With r2SCAN with half a core hole, we obtain for an O atom (neighbours Zn at 1.91 Å (which has 4 O), Zn at 1.93 Å (3 O), In at 2.19 Å (5 O), In at 2.41 Å (6 O); 3.43 Å from the defect) at an O vacancy (charge +2; the missing O was bonded to 2 In and 1 Zn; nearest metals In at 2.0 Å, In at 2.1 Å, Zn at 2.8 Å, Zn at 3.3 Å and Zn at 3.5 Å) in In-Zn-O in the amorphous phase (In:Zn at. ratio 1:1) (broadened by 1 eV, energy scale aligned to the experimental peak of ZnO) (remark: such values missed their lab check; a learned potential made the glass) an onset of the O K-edge absorption (where the cross-section reaches 0.25 Mb) of 531.36 eV, a centroid of the O K-edge absorption (over 528 to 548 eV) of 538.41 eV, a peak energy of the O K-edge absorption (1st of 3 peaks) of 533.9 eV, a peak energy of the O K-edge absorption (2nd of 3 peaks) of 536.9 eV and a peak energy of the O K-edge absorption (3rd of 3 peaks) of 539.4 eV.
With r2SCAN with half a core hole, we obtain for an O atom (neighbours Ga at 2.03 Å (which has 5 O), In at 2.09 Å (5 O), In at 2.16 Å (4 O), Zn at 2.21 Å (4 O)) in low-density amorphous InGaZnO₄ (4.75 g/cm³) (defect-free quenched configuration #1, spectral broadening 1 eV, measured ZnO peak used as the energy calibration standard) (remark: such values missed their lab check; a learned potential made the glass) an onset of the O K-edge absorption (where the cross-section reaches 0.25 Mb) of 531.70 eV, a centroid of the O K-edge absorption (over 528 to 548 eV) of 538.56 eV, a peak energy of the O K-edge absorption (1st of 4 peaks) of 534.4 eV, a peak energy of the O K-edge absorption (2nd of 4 peaks) of 536.4 eV, a peak energy of the O K-edge absorption (3rd of 4 peaks) of 540.3 eV and a peak energy of the O K-edge absorption (4th of 4 peaks) of 545.3 eV.
Calculations on an O atom (neighbours Zn at 1.97 Å (which has 4 O), Zn at 2.08 Å (5 O), In at 2.12 Å (5 O), In at 2.21 Å (6 O)) in non-crystalline In–Ga–Zn oxide with [In]:[Ga]:[Zn] = 4:1:1 (defect-free quenched configuration #4, spectral broadening 1 eV, measured ZnO peak used as the energy calibration standard) with LAK with a full core hole on r2SCAN geometries (remark: such values missed their lab check; a learned potential made the glass) yield an onset of the O K-edge absorption (where the cross-section reaches 0.25 Mb) of 531.91 eV, a centroid of the O K-edge absorption (over 528 to 548 eV) of 538.13 eV, a peak energy of the O K-edge absorption (1st of 2 peaks) of 533.8 eV and a peak energy of the O K-edge absorption (2nd of 2 peaks) of 538.1 eV.
With LAK with a full core hole on r2SCAN geometries, we obtain for an O atom (neighbours Zn at 1.92 Å (which has 4 O), Zn at 1.97 Å (4 O), Zn at 1.98 Å (4 O), Zn at 1.99 Å (4 O)) in non-crystalline In–Ga–Zn oxide with [In]:[Ga]:[Zn] = 1:1:4 (defect-free quenched configuration #2, spectral broadening 1 eV, measured ZnO peak used as the energy calibration standard) (remark: such values missed their lab check; a learned potential made the glass) an onset of the O K-edge absorption (where the cross-section reaches 0.25 Mb) of 532.31 eV, a centroid of the O K-edge absorption (over 528 to 548 eV) of 538.64 eV, a peak energy of the O K-edge absorption (1st of 3 peaks) of 535.4 eV, a peak energy of the O K-edge absorption (2nd of 3 peaks) of 538.9 eV and a peak energy of the O K-edge absorption (3rd of 3 peaks) of 542.7 eV.
Calculations on an O atom (neighbours In at 2.11 Å (which has 5 O), In at 2.15 Å (5 O), In at 2.18 Å (6 O), In at 2.35 Å (6 O)) in non-crystalline In–Ga–Zn oxide with [In]:[Ga]:[Zn] = 10:1:1 (defect-free quenched configuration #4, spectral broadening 1 eV, measured ZnO peak used as the energy calibration standard) with LAK with a full core hole on r2SCAN geometries (remark: such values missed their lab check; a learned potential made the glass) yield an onset of the O K-edge absorption (where the cross-section reaches 0.25 Mb) of 531.16 eV, a centroid of the O K-edge absorption (over 528 to 548 eV) of 538.72 eV, a peak energy of the O K-edge absorption (1st of 2 peaks) of 532.7 eV and a peak energy of the O K-edge absorption (2nd of 2 peaks) of 540.6 eV.
Calculations on an O atom (neighbours Ga at 1.85 Å (which has 4 O), Ga at 1.89 Å (4 O), Ga at 2.05 Å (5 O); 3.57 Å from the defect) at an O vacancy (charge 0; the missing O was bonded to 2 Ga; nearest metals Ga at 1.3 Å, Ga at 1.6 Å, Ga at 3.0 Å, Ga at 3.5 Å and Ga at 3.7 Å) in Ga₂O₃ in the amorphous phase (broadened by 1 eV, energy scale aligned to the experimental peak of ZnO) with r2SCAN with a full core hole (remark: such values missed their lab check; a learned potential made the glass; includes a lasting rearrangement of the glass) yield an onset of the O K-edge absorption (where the cross-section reaches 0.25 Mb) of 532.64 eV, a centroid of the O K-edge absorption (over 528 to 548 eV) of 538.63 eV, a peak energy of the O K-edge absorption (1st of 4 peaks) of 534.5 eV, a peak energy of the O K-edge absorption (2nd of 4 peaks) of 536.7 eV, a peak energy of the O K-edge absorption (3rd of 4 peaks) of 538.4 eV and a peak energy of the O K-edge absorption (4th of 4 peaks) of 545.3 eV.
Calculations on an O atom (neighbours Ga at 1.84 Å (which has 5 O), Ga at 1.85 Å (4 O), Zn at 2.12 Å (5 O), Zn at 2.29 Å (5 O)) in non-crystalline In–Ga–Zn oxide with [In]:[Ga]:[Zn] = 2:1:2 (defect-free quenched configuration #4, spectral broadening 1 eV, measured ZnO peak used as the energy calibration standard) with r2SCAN with half a core hole (remark: such values missed their lab check; a learned potential made the glass) yield an onset of the O K-edge absorption (where the cross-section reaches 0.25 Mb) of 533.09 eV, a centroid of the O K-edge absorption (over 528 to 548 eV) of 539.14 eV, a peak energy of the O K-edge absorption (1st of 2 peaks) of 535.6 eV and a peak energy of the O K-edge absorption (2nd of 2 peaks) of 538.0 eV.
With r2SCAN with half a core hole, we obtain for an O atom (neighbours In at 2.12 Å (which has 6 O), In at 2.12 Å (6 O), In at 2.13 Å (6 O)) in In₂O₃ in the amorphous phase (defect-free quenched configuration #4, spectral broadening 1 eV, measured ZnO peak used as the energy calibration standard) (remark: such values missed their lab check; a learned potential made the glass) an onset of the O K-edge absorption (where the cross-section reaches 0.25 Mb) of 530.93 eV, a centroid of the O K-edge absorption (over 528 to 548 eV) of 537.94 eV, a peak energy of the O K-edge absorption (1st of 3 peaks) of 533.4 eV, a peak energy of the O K-edge absorption (2nd of 3 peaks) of 536.1 eV and a peak energy of the O K-edge absorption (3rd of 3 peaks) of 539.3 eV.
With LAK with a full core hole on r2SCAN geometries, we obtain for an O atom (neighbours Ga at 1.84 Å (which has 4 O), Zn at 2.01 Å (3 O), Zn at 2.10 Å (4 O), In at 2.21 Å (6 O); 3.74 Å from the defect) at an O vacancy (charge +2; the missing O was bonded to 3 In and 1 Zn; nearest metals In at 2.1 Å, In at 2.2 Å, Zn at 2.4 Å, In at 2.8 Å and Zn at 3.5 Å) in non-crystalline In–Ga–Zn oxide with [In]:[Ga]:[Zn] = 1:1:2 (broadened by 1 eV, energy scale aligned to the experimental peak of ZnO) (remark: such values missed their lab check; a learned potential made the glass; includes a lasting rearrangement of the glass) an onset of the O K-edge absorption (where the cross-section reaches 0.25 Mb) of 532.21 eV, a centroid of the O K-edge absorption (over 528 to 548 eV) of 538.49 eV, a peak energy of the O K-edge absorption (1st of 4 peaks) of 535.6 eV, a peak energy of the O K-edge absorption (2nd of 4 peaks) of 538.5 eV, a peak energy of the O K-edge absorption (3rd of 4 peaks) of 543.3 eV and a peak energy of the O K-edge absorption (4th of 4 peaks) of 546.3 eV.
With r2SCAN with a full core hole, we obtain for an O atom (neighbours Zn at 1.96 Å (which has 4 O), Zn at 2.05 Å (4 O), In at 2.11 Å (5 O), In at 2.31 Å (6 O)) in amorphous In-Ga-Zn oxide (In:Ga:Zn = 3:1:2) (defect-free, quenched sample 1, 1 eV broadening, energy scale calibrated to ZnO's measured peak) (remark: such values missed their lab check; a learned potential made the glass) an onset of the O K-edge absorption (where the cross-section reaches 0.25 Mb) of 531.62 eV, a centroid of the O K-edge absorption (over 528 to 548 eV) of 538.55 eV, a peak energy of the O K-edge absorption (1st of 4 peaks) of 534.8 eV, a peak energy of the O K-edge absorption (2nd of 4 peaks) of 537.8 eV, a peak energy of the O K-edge absorption (3rd of 4 peaks) of 540.4 eV and a peak energy of the O K-edge absorption (4th of 4 peaks) of 547.1 eV.
Calculations on an O atom (neighbours Ga at 1.89 Å (which has 4 O), Ga at 1.92 Å (5 O), In at 2.29 Å (5 O), In at 2.30 Å (6 O)) in amorphous In-Ga-Zn oxide (In:Ga:Zn = 4:2:3) (defect-free, quenched sample 1, 1 eV broadening, energy scale calibrated to ZnO's measured peak) with LAK with a full core hole on r2SCAN geometries (remark: such values missed their lab check; a learned potential made the glass) yield an onset of the O K-edge absorption (where the cross-section reaches 0.25 Mb) of 532.51 eV, a centroid of the O K-edge absorption (over 528 to 548 eV) of 538.40 eV, a peak energy of the O K-edge absorption (1st of 3 peaks) of 534.3 eV, a peak energy of the O K-edge absorption (2nd of 3 peaks) of 537.4 eV and a peak energy of the O K-edge absorption (3rd of 3 peaks) of 539.4 eV.
With r2SCAN with a full core hole, we obtain for an O atom (neighbours Ga at 1.83 Å (which has 4 O), Zn at 2.05 Å (4 O), Zn at 2.20 Å (4 O), In at 2.24 Å (5 O); 3.28 Å from the defect) at an O vacancy (charge +2; the missing O was bonded to 1 Ga and 3 Zn; nearest metals Zn at 2.1 Å, Zn at 2.4 Å, Ga at 2.5 Å, Ga at 2.9 Å and Zn at 3.2 Å) in non-crystalline In–Ga–Zn oxide with [In]:[Ga]:[Zn] = 1:3:6 (broadened by 1 eV, energy scale aligned to the experimental peak of ZnO) (remark: such values missed their lab check; a learned potential made the glass; the structure isn't a minimum in HSE06; includes a lasting rearrangement of the glass) an onset of the O K-edge absorption (where the cross-section reaches 0.25 Mb) of 532.09 eV, a centroid of the O K-edge absorption (over 528 to 548 eV) of 538.31 eV, a peak energy of the O K-edge absorption (1st of 2 peaks) of 533.6 eV and a peak energy of the O K-edge absorption (2nd of 2 peaks) of 536.5 eV.
With LAK with a full core hole on r2SCAN geometries, we obtain for an O atom (neighbours Ga at 2.02 Å (which has 5 O), In at 2.07 Å (5 O), In at 2.10 Å (5 O)) in In-Ga-O in the amorphous phase (In:Ga at. ratio 1:1) (defect-free quenched configuration #1, spectral broadening 1 eV, measured ZnO peak used as the energy calibration standard) (remark: such values missed their lab check; a learned potential made the glass) an onset of the O K-edge absorption (where the cross-section reaches 0.25 Mb) of 530.83 eV, a centroid of the O K-edge absorption (over 528 to 548 eV) of 538.43 eV, a peak energy of the O K-edge absorption (1st of 4 peaks) of 533.2 eV, a peak energy of the O K-edge absorption (2nd of 4 peaks) of 535.2 eV, a peak energy of the O K-edge absorption (3rd of 4 peaks) of 537.6 eV and a peak energy of the O K-edge absorption (4th of 4 peaks) of 542.3 eV.
Calculations on an O atom (neighbours Zn at 1.94 Å (which has 4 O), Zn at 1.99 Å (4 O), Zn at 2.00 Å (4 O), Zn at 2.22 Å (5 O)) in In-Zn-O in the amorphous phase (In:Zn at. ratio 1:3) (defect-free quenched configuration #2, spectral broadening 1 eV, measured ZnO peak used as the energy calibration standard) with r2SCAN with a full core hole (remark: such values missed their lab check; a learned potential made the glass) yield an onset of the O K-edge absorption (where the cross-section reaches 0.25 Mb) of 531.91 eV, a centroid of the O K-edge absorption (over 528 to 548 eV) of 538.32 eV, a peak energy of the O K-edge absorption (1st of 3 peaks) of 534.1 eV, a peak energy of the O K-edge absorption (2nd of 3 peaks) of 541.7 eV and a peak energy of the O K-edge absorption (3rd of 3 peaks) of 543.7 eV.
Calculations on an O atom (neighbours In at 2.12 Å (which has 4 O), In at 2.19 Å (5 O), In at 2.26 Å (4 O), In at 2.46 Å (5 O); 2.33 Å from the defect) at an O vacancy (charge 0; the missing O was bonded to 4 In; nearest metals In at 1.5 Å, In at 2.1 Å, In at 2.2 Å, In at 2.6 Å and Zn at 3.7 Å) in amorphous In-Ga-Zn oxide (In:Ga:Zn = 5:1:6) (1 eV broadening, energy scale calibrated to ZnO's measured peak) with LAK with a full core hole on r2SCAN geometries (remark: such values missed their lab check; a learned potential made the glass) yield an onset of the O K-edge absorption (where the cross-section reaches 0.25 Mb) of 530.72 eV, a centroid of the O K-edge absorption (over 528 to 548 eV) of 537.86 eV, a peak energy of the O K-edge absorption (1st of 3 peaks) of 532.5 eV, a peak energy of the O K-edge absorption (2nd of 3 peaks) of 535.4 eV and a peak energy of the O K-edge absorption (3rd of 3 peaks) of 538.1 eV.
With LAK with a full core hole on r2SCAN geometries, we obtain for an O atom (neighbours In at 2.08 Å (which has 5 O), In at 2.08 Å (5 O), In at 2.13 Å (6 O)) in amorphous In-Ga oxide (In:Ga = 3:1) (defect-free, quenched sample 2, 1 eV broadening, energy scale calibrated to ZnO's measured peak) (remark: such values missed their lab check; a learned potential made the glass) an onset of the O K-edge absorption (where the cross-section reaches 0.25 Mb) of 531.25 eV, a centroid of the O K-edge absorption (over 528 to 548 eV) of 538.39 eV, a peak energy of the O K-edge absorption (1st of 3 peaks) of 532.8 eV, a peak energy of the O K-edge absorption (2nd of 3 peaks) of 539.6 eV and a peak energy of the O K-edge absorption (3rd of 3 peaks) of 543.7 eV.
With r2SCAN with half a core hole, we obtain for an O atom (neighbours Ga at 1.91 Å (which has 4 O), Ga at 1.94 Å (4 O), Zn at 2.16 Å (4 O), In at 2.31 Å (5 O)) in non-crystalline In–Ga–Zn oxide with [In]:[Ga]:[Zn] = 2:1:1 (defect-free quenched configuration #1, spectral broadening 1 eV, measured ZnO peak used as the energy calibration standard) (remark: such values missed their lab check; a learned potential made the glass) an onset of the O K-edge absorption (where the cross-section reaches 0.25 Mb) of 532.13 eV, a centroid of the O K-edge absorption (over 528 to 548 eV) of 538.80 eV, a peak energy of the O K-edge absorption (1st of 2 peaks) of 534.5 eV and a peak energy of the O K-edge absorption (2nd of 2 peaks) of 539.0 eV.
Calculations on an O atom (neighbours Ga at 1.85 Å (which has 4 O), In at 2.10 Å (5 O), In at 2.19 Å (6 O)) in non-crystalline In–Ga–Zn oxide with [In]:[Ga]:[Zn] = 3:1:1 (defect-free quenched configuration #2, spectral broadening 1 eV, measured ZnO peak used as the energy calibration standard) with LAK with a full core hole on r2SCAN geometries (remark: such values missed their lab check; a learned potential made the glass) yield an onset of the O K-edge absorption (where the cross-section reaches 0.25 Mb) of 532.03 eV, a centroid of the O K-edge absorption (over 528 to 548 eV) of 538.17 eV, a peak energy of the O K-edge absorption (1st of 2 peaks) of 533.7 eV and a peak energy of the O K-edge absorption (2nd of 2 peaks) of 537.5 eV.
Calculations on an O atom (neighbours Ga at 1.85 Å (which has 4 O), Ga at 1.87 Å (5 O), Ga at 2.07 Å (5 O)) in amorphous In-Ga-Zn oxide (In:Ga:Zn = 2:2:1) (defect-free, quenched sample 3, 1 eV broadening, energy scale calibrated to ZnO's measured peak) with r2SCAN with a full core hole (remark: such values missed their lab check; a learned potential made the glass) yield an onset of the O K-edge absorption (where the cross-section reaches 0.25 Mb) of 532.56 eV, a centroid of the O K-edge absorption (over 528 to 548 eV) of 538.60 eV, a peak energy of the O K-edge absorption (1st of 4 peaks) of 534.8 eV, a peak energy of the O K-edge absorption (2nd of 4 peaks) of 538.3 eV, a peak energy of the O K-edge absorption (3rd of 4 peaks) of 540.4 eV and a peak energy of the O K-edge absorption (4th of 4 peaks) of 545.7 eV.